## ordered In0.5Al0.5Sb (P-4m2, No. 115), [001] axis strained uniaxially by +2.4%
DFT-PBEsol results
lowest optical phonon at the zone centre (negative if imaginary): 48.30 cm⁻¹

## RbSnBr3 (Pm-3m), +1% biaxial strain in the (111) plane
DFT-PBE results
volume: 40.9 Å³/atom

## zabuyelite (lithium carbonate) (C2/c, No. 15), -2.25% (100) biaxial strain, out-of-plane dimension fixed
DFT-PBEsol results
remark: doubtful
hole mass (harmonic mean over directions): 4.996 m_e

## InAlBi2 (R-3m), on the lattice of InAlSb2
DFT-PBEsol results
calculated band gap: 0.00 eV